With DFT-PBEsol, we obtain for Ge2Sn3 [R3m, #160] (ε_biax = +3% in the (0001) plane) a lowest zone-center optical phonon frequency (negative if imaginary) of 28.35 1/cm. With DFT-PBEsol, we obtain for SrAgPdGe2 [I-4m2, #119] a lowest zone-center optical phonon frequency (negative if imaginary) of 50.25 1/cm, a 300 K lattice-scattering resistivity in the basal plane of 25.90 micro-ohm cm, a 300 K lattice-scattering resistivity along c of 13.53 micro-ohm cm, a λep of 0.482 and an electron mean free path at 300 K of 6.797 nm.